{"formula": "Fe2Co4CGe2", "sg": "#139", "case": "(1 0 1) surface, 8.3 Å film", "xc": "GGA-PBEsol", "work function Φ [eV]": 4.93}
{"formula": "intermetallic Mg3TaIr4", "sg": "#123", "xc": "r²SCAN", "DOS within ~0.4 eV of EF [states/eV per atom]": 0.234}
{"formula": "TaTe2", "sg": "P-6m2", "case": "sheet, 1 layer", "xc": "OFR2", "work function Φ [eV]": 4.91}
{"formula": "ordered Mg0.5Cd0.5Te", "sg": "#26", "xc": "HSE06", "calculated smallest direct gap [eV]": 2.358}